DFT results

Formula; Symmetry; Functional; Remark; Result
cubic ZrO2; Fm-3m, #225; SCAN+rVV10; doubtful: it includes the strain energy of another functional's geometry; energy relative to the P21/c structure 44.81 meV/atom
hexagonal KInO2; P6_3/mmc, #194; DFT-r2SCAN; -; volume 14.5 Å³/atom